DFT results

A surface Ni atom (bonded to 6 Al and 4 Ni, and to C of the adsorbate; level with the adsorbate-free surface's top heavy atom) beside reacted Cr(CO)6 (split into C5CrO5 (on Al and Ni) and CO (on Ni)) on clean (110) surface of NiAl (at a coverage of 1.08/nm²) was studied in r2SCAN+rVV10 (remark: other products may be lower), where its shortest Ni–Al bond length equals 2.45 Å, its length of the longest nickel–aluminum bond equals 2.55 Å, its d_min(Ni–Ni) equals 2.83 Å, its longest Ni–Ni bond length equals 2.98 Å and its nickel–carbon bond distance to the adsorbate equals 1.75 Å.